Calculated properties

Lu-doped wurtzite Al0.83Sc0.17N with Lu on 12.5% of cation sites, zero external stress, random alloy modelled by one Al34Sc8Lu6N48 SQS, no domain walls
functional: r2SCAN+rVV10
clamped-ion e33: -0.49 C/m²
internal-strain contribution to the piezoelectric constant e33: 2.79 C/m²
clamped-ion C33: 376 GPa